DFT results

r²SCAN+U predicts that VLa$_3$O$_6$ (Cmc2$_1$) (at 300 K) has an a-axis κ$_{ph}$ within one 100 nm crystallite of 1.9 W/m-K, a phonon thermal conductivity in the b direction inside one 100 nm grain of 1.6 W/m-K and an intragranular κ$_{lat}$ along the c axis (grain size 100 nm) of 2.5 W/m-K.
DFT-r2SCAN gives beta-B$_6$O (at 600 K) an a-axis κ$_{ph}$ within one 100 nm crystallite of 36 W/m-K, a phonon thermal conductivity in the b direction inside one 100 nm grain of 24 W/m-K and an intragranular κ$_{lat}$ along the c axis (grain size 100 nm) of 26 W/m-K.
DFT-r2SCAN gives Y5ScN6 (C2/m) (at 600 K) an a-axis κ$_{ph}$ within one 100 nm crystallite of 3.2 W/m-K, a phonon thermal conductivity in the b direction inside one 100 nm grain of 3.0 W/m-K and an intragranular κ$_{lat}$ along the c axis (grain size 100 nm) of 3.1 W/m-K.
DFT-r2SCAN predicts that ScAuO$_2$ (R$\bar{3}$m) (at 600 K) has an a-axis κ$_{ph}$ within one 100 nm crystallite of 5.6 W/m-K, a phonon thermal conductivity in the b direction inside one 100 nm grain of 5.6 W/m-K and an intragranular κ$_{lat}$ along the c axis (grain size 100 nm) of 6.4 W/m-K.